Computed values

DFT-HSE06 predicts that Hg replacing Si in α-quartz silicon dioxide in P3221, no. 154 (charge -1, spin 1/2, about C2 symmetry, nucleus: O with 2 Si at 1.60 to 1.63 Å, 4.66 Å from the atom with the most spin, mean of 2 alike) has a smallest-magnitude principal value of the ¹⁷O hyperfine tensor of -5.16 MHz, a ¹⁷O A-tensor eigenvalue of intermediate magnitude of -5.25 MHz, a ¹⁷O A-tensor eigenvalue of largest magnitude of -11.0 MHz and a core spin-polarisation contribution to A_iso(¹⁷O) of 1.39 MHz. DFT-HSE06 predicts that a pair made of F replacing O and Lu replacing Hf in monoclinic hafnium dioxide (O site surrounded by 3 Hf atoms averaging 2.08 Å away, m_tot(q = +1) = 1 μB, m_tot(q = 0) = 0 μB) (remark: the host itself traps this carrier about as well) has a charge-state transition level (+1/0) referenced to the VBM of 0.24 eV and a charge-state transition level (+1/0) under the CBM of 5.48 eV.